DFT results

When Ag11Mg11Fe3AlO3F39 (P1) is calculated with r2SCAN, the average volume per atom is 12.0 A^3/atom.